Computed values

r2SCAN+rVV10 gives a surface Zr atom (bonded to 6 O and H; 0.9 Å below the adsorbate-free surface's top heavy atom) beside reacted B2H6 (rearranged) on bare, unpassivated ($\bar{1}$11) surface of the monoclinic polymorph of ZrO$_{2}$ (surface concentration Γ = 0.75 nm⁻²) (remark: other products may be lower) a d$_{min}$(Zr–O) of 2.05 Å, a longest Zr–O bond length of 2.26 Å and a Zr-H bond distance of 2.17 Å.